DFT (PBE) run on B2 YCu, at a pressure of 4 GPa finished: density of states within about 0.2 eV of the Fermi level = 0.582 states/eV per atom, mean Fermi velocity = 5.855 10⁵ m/s, Drude plasma energy (mean over directions) = 5.243 eV, resistivity times mean free path, ρλ (mean over directions) = 11.09 10⁻¹⁶ Ω m²
DFT-LDA run on Ga2PCl (R-3m) finished: density of states within about 0.2 eV of the Fermi level = 0.343 states/eV per atom
RPBE run on Be3AlPBi2 (P-6m2) finished: density of states within about 0.2 eV of the Fermi level = 0.240 states/eV per atom
DFT (PBE) run on Co2AlPb2 (P-3m1) finished: density of states within about 0.2 eV of the Fermi level = 0.970 states/eV per atom